Simulation summary

FMgSe in C2/m, #12
functional: HSE06
volume per atom: 19.5 A^3/atom

ordered Zr₁.₅Ti₀.₅N in Amm2, #38
functional: HSE06
volume per atom: 15.0 A^3/atom